## a free-standing (110) film of 6 cation layers cut from tetragonal (P42/nmc) HfO2, indexed on a 3.6 × 3.6 × 5.2 Å cell, with 1 × (3 O replaced by 2 N) on each face per 26 Å² cell
LDA on r2SCAN+rVV10 geometries results
remark: not checked against measurements
energy of the crystal that it was cut from relative to the bulk monoclinic (P21/c) phase: 114.6 meV per cation

## gas-phase ligand exchange Ru(EtCp)(dmpd) + AlH3 → RuH(dmpd) + AlH2(EtCp), dmpd: 2,4-dimethylpentadienyl
ωB97X-D3(BJ) results
Ru-H distance (new bond in the first product): 1.64 Å
Ru-H Mayer bond order (new bond in the first product): 0.88
Hirshfeld charge on the Ru in the first product: 0.33 e
Al-C distance (new bond in the second product): 2.22 Å
Al-C Mayer bond order (new bond in the second product): 1.87
Hirshfeld charge on the Al in the second product: 0.39 e

## the gas-phase dissociative ionization e⁻ + TaCl4(OH) → TaCl4⁺ + OH + 2 e⁻
r2SCAN-D4//ωB97X-D3(BJ) results
remark: not checked against measurements
thermochemical threshold energy at 0 K: 11.43 eV

## sublimation Ru2(C5H4Me)2(CO)4(s) → Ru2(C5H4Me)2(CO)4(g), molecular crystal, SG P21/c, 2 f.u./primitive cell
r2SCAN+rVV10//rev-vdW-DF2 results
remark: the same calculation in rev-vdW-DF2 missed its lab check on differences between like compounds
static sublimation energy (no vibrations): 141.1 kJ/mol
sublimation enthalpy at 298 K (estimated as the static energy minus 2RT): 136.1 kJ/mol